Calculated properties

DFT-r2SCAN gives Ge1 Rh1 Ti1 [P6₃/mmc] a DOS near EF (about ±0.2 eV) of 0.594 states/eV per atom.